First-principles data

* Pd3MgP (P2_1/c): r²SCAN plasma energy 2.74 eV, √⟨v_F²⟩ 3.20 ×10⁵ m/s, ρ0λ product 22.5 ×10⁻¹⁶ Ω m², plasma frequency along the direction where it is lowest 2.26 eV, maximum plasma energy ħω_p 3.19 eV, product of resistivity and electron mean free path along the most favourable axis 17.0 ×10⁻¹⁶ Ω m²